Calculated properties

[PET-MAD-S 1.6 (machine-learned potential)] BaSrB2F10 (Imm2) (remark: doubtful: the cell and its end members may not have kept one structure): mixing enthalpy with respect to Amm2 BaBF5 and Amm2 SrBF5 = 1.763 meV/atom